| Formula | Space group | System | Theory | Result |
|---|---|---|---|---|
| PdAuSnSb | P3m1 | - | GGA-PBEsol | energy of formation -0.33 eV/atom |
| Ba2SrPd4Bi3 | C222, orthorhombic | - | r²SCAN | lattice constant a 6.912 Å; lattice constant b 6.921 Å; lattice constant c 11.47 Å |
| WMo2Cr | P4mm, tetragonal | (110) slab, d_slab = 8.7 Å | r²SCAN+rVV10 | surface energy 3.49 J/m2 |
| Ta2SnO6 | C2/c | Fe substituting for Ta, 1 in 8 | GGA-PBEsol | net spin moment of the cell 3 μB |
| NiAl4 | I4/mmm, tetragonal | (110) slab, d_slab = 7.8 Å | optB86b-vdW | work function 4.63 eV |
| MgBeSn2P4 | I-4, tetragonal | - | SevenNet-0 (machine-learned potential) | shear modulus (Hill average) 23.11 GPa; Young's modulus (Hill average) 61.71 GPa; elastic constant C11 82.08 GPa; elastic constant C12 51.48 GPa; elastic constant C13 51.25 GPa; elastic constant C33 88.73 GPa |
| antiperovskite Ba3SnO | Pm-3m | - | MACE-MPA-0 (machine-learned potential) | shear modulus (Hill average) 24.14 GPa; Young's modulus (Hill average) 60.40 GPa; elastic constant C11 73.85 GPa; elastic constant C12 23.67 GPa; elastic constant C44 23.53 GPa; Poisson's ratio (Hill average) 0.251 |
| SrAlNbO5 | C2/c | - | ωB97X | computed band gap 9.93 eV |